Calculated properties

Crystal	Symmetry	Case	Functional	Calculated largest gap near E_F [eV]	Calculated energy of the lowest unoccupied state relative to the highest occupied state [eV]
AsGa7P6	R3m, no. 160	neutral Cu interstitial (Cu_i), 42-atom cell	PBEsol	0.651	0.000